At the PBE level, a Ni2In3(0001) slab (space group No. 164) (d_slab = 16.1 Å) shows an average nearest-neighbour interatomic distance of 2.667 Å, a slab thickness between the outermost nuclei of 14.55 Å and a shortest interatomic distance of 2.641 Å.
At the LDA level, a Nb_W^0 center in NbWSe2Te2 (space group No. 187) (vs. pure elements, 24 atoms/cell) (remark: doubtful: it includes the strain energy of another functional's geometry) shows a defect formation enthalpy ΔH_f of -1.49 eV.
According to PBE, a sheet of SbVTe3Se (remark: doubtful: it includes the strain energy of another functional's geometry) has a ΔE_mix vs. isostructural 2D SbVSe4 and 2D SbVTe4 of -3.200 meV atom⁻¹.
At the LAK level, Ge3C (space group No. 156) shows a DOS within ~0.4 eV of E_F of 0.126 states/eV per atom.
According to PBE, Li2MnTa3O8 (space group R3m) (remark: doubtful: it includes the strain energy of another functional's geometry) has an E_form of -2.29 eV atom⁻¹.
At the PBEsol level, a neutral Rh-on-Ir antisite (site 1 of 2) in Ir3Rh (space group I4/mmm) (32-atom cell, Rh-rich) shows a defect formation enthalpy ΔH_f of -0.09 eV.
At the PBE level, TaIrCo2 (space group No. 123) (remark: doubtful: it includes the strain energy of another functional's geometry) shows an E_form of -0.37 eV atom⁻¹.
At the PBE level, a TiNbSi4(110) slab (space group No. 22) (d_slab = 8.3 Å) shows a WF of 3.97 eV.
According to LDA, a sheet of ZrTiTe4 (space group P2/m) (1 layer) has a WF of 5.10 eV.
According to PBE, Nb3Zr2N5 (space group No. 12) has a D_calc of 7.796 g cm⁻³, an average nearest-neighbour interatomic distance of 2.209 Å, a unit cell dimension a of 10.60 Å, a lattice parameter b of 3.158 Å, a c-axis lattice parameter of 7.771 Å and a conventional unit-cell parameter β of 119.5 °.
According to PBE, a nickel(001) slab (d_slab = 19.3 Å) has a DOS within ~0.2 eV of E_F of 1.728 states/eV per atom, a spin polarization around the Fermi energy of -80.59 % and a maximum atom-resolved spin moment of 0.721 Bohr magnetons.
At the PET-OMAD-S (machine-learned potential) level, In5As3Sb2 (space group I-4m2) (remark: without LO-TO splitting) shows a maximum zone-center phonon frequency (no LO-TO splitting) of 208 1/cm.